Simulation summary

CuIn$_{3}$P$_{2}$Te$_{2}$ (P$\bar{4}$m2), Sn$_{\mathrm{In}}$, site 1d at 0 0 0.5 | r²SCAN+rVV10 with HSE06 band edges | (0/+) thermodynamic transition level above the valence band edge 0.80 eV | (0/+) thermodynamic transition level below the conduction band edge 0.01 eV
hexagonal GaTe (P63/mmc), N on Te's site | DFT-HSE06 | (-/0) thermodynamic transition level above the valence band edge 0.04 eV | (-/0) thermodynamic transition level below the conduction band edge 0.86 eV
M'-YTaO$_{4}$, N$_{\mathrm{O}}$, site 4g at 0.27 0.44 0.99 | DFT-HSE06 (remark: further charges may be stable) | (+/3+) thermodynamic transition level above the valence band edge 1.76 eV | (+/3+) thermodynamic transition level below the conduction band edge 3.91 eV | (-/+) thermodynamic transition level above the valence band edge 1.90 eV | (-/+) thermodynamic transition level below the conduction band edge 3.78 eV
MgHgCd2Se4 (I-42m), Ho on Hg's site | r²SCAN+rVV10 with HSE06 band edges (remark: 4f levels left out) | (0/+) thermodynamic transition level above the valence band edge 1.59 eV | (0/+) thermodynamic transition level below the conduction band edge 0.01 eV
stannite Cu$_{2}$ZnSiS$_{4}$ (I$\bar{4}$2m), P$_{\mathrm{Si}}$ | r²SCAN with HSE06 band edges | (0/+) thermodynamic transition level above the valence band edge 1.54 eV | (0/+) thermodynamic transition level below the conduction band edge 1.01 eV | (-/0) thermodynamic transition level above the valence band edge 1.80 eV | (-/0) thermodynamic transition level below the conduction band edge 0.74 eV
ordered RbZnAs$_{0.5}$P$_{0.5}$ (P$\bar{6}$m2), Al$_{\mathrm{Zn}}$, site 1f at 2/3 1/3 0.5 | r²SCAN+rVV10 with HSE06 band edges | (0/+) thermodynamic transition level above the valence band edge 0.93 eV | (0/+) thermodynamic transition level below the conduction band edge 0.25 eV
K$_{6}$Si$_{2}$O$_{7}$ (P2$_{1}$/c), Tb$_{\mathrm{K}}$, site 4e at 0.29 0.53 0.05 | DFT-HSE06 (remark: further charges may be stable; 4f levels left out) | (+/2+) thermodynamic transition level above the valence band edge 4.57 eV | (+/2+) thermodynamic transition level below the conduction band edge 0.68 eV
Hf$_{2}$ON$_{2}$ (I4/mmm), O$_{\mathrm{i}}$ | DD-RSH-CAM (remark: further charges may be stable) | (2-/0) thermodynamic transition level above the valence band edge 2.56 eV | (2-/0) thermodynamic transition level below the conduction band edge 1.30 eV
hexagonal La$_{2}$O$_{3}$, nearest-neighbor Sr$_{\mathrm{La}}$–Zr$_{\mathrm{La}}$ pair | DFT-HSE06 (remark: the host may rearrange around Sr_La–Zr_La(+1)) | (0/+) thermodynamic transition level above the valence band edge 0.76 eV | (0/+) thermodynamic transition level below the conduction band edge 4.54 eV
SrAl$_{2}$S$_{4}$ (Fddd), H$_{\mathrm{i}}$ | DFT-HSE06 | (-/+) thermodynamic transition level above the valence band edge 2.46 eV | (-/+) thermodynamic transition level below the conduction band edge 2.35 eV
SrV$_{2}$O$_{6}$ (C2/m), Sr$_{\mathrm{i}}$ | DFT-HSE06 (remark: further charges may be stable; The perfect crystal gains by a distortion that a defect or a carrier set off in another calculation, so it is probably unstable at 0 K, and these numbers are for the undistorted form) | (+/2+) thermodynamic transition level above the valence band edge 2.76 eV | (+/2+) thermodynamic transition level below the conduction band edge 1.24 eV
TiO$_{2}$(B) (C2/m), C$_{\mathrm{O}}$, site 4i at 0.26 0 0.15 | r²SCAN with HSE06 band edges (remark: further charges may be stable) | (2-/4+) thermodynamic transition level above the valence band edge 2.95 eV | (2-/4+) thermodynamic transition level below the conduction band edge 1.43 eV
Sr2YAlTe5 (Cmc21), Li on Sr's site, site 4a at 0 0.12 0.36 | DFT-HSE06 | (-/+) thermodynamic transition level above the valence band edge 0.21 eV | (-/+) thermodynamic transition level below the conduction band edge 1.55 eV
ordered AgAlSe$_{0.5}$S$_{1.5}$ (C2), Va$_{\mathrm{S}}$, site 4c at 0.25 0.27 0.7 | r²SCAN with HSE06 band edges | (0/2+) thermodynamic transition level above the valence band edge 0.90 eV | (0/2+) thermodynamic transition level below the conduction band edge 2.02 eV | (-/0) thermodynamic transition level above the valence band edge 2.50 eV | (-/0) thermodynamic transition level below the conduction band edge 0.41 eV
Na$_{2}$PtH$_{6}$ (Fm$\bar{3}$m), Mg$_{\mathrm{Na}}$ | r²SCAN with HSE06 band edges | (0/+) thermodynamic transition level above the valence band edge 4.47 eV | (0/+) thermodynamic transition level below the conduction band edge 0.13 eV
La$_{2}$GaN$_{3}$ (C2/c), Zr$_{\mathrm{La}}$, site 8f at 0.24 0.21 0.85 | DD-RSH-CAM (remark: further charges may be stable) | (0/+) thermodynamic transition level above the valence band edge 2.55 eV | (0/+) thermodynamic transition level below the conduction band edge 0.17 eV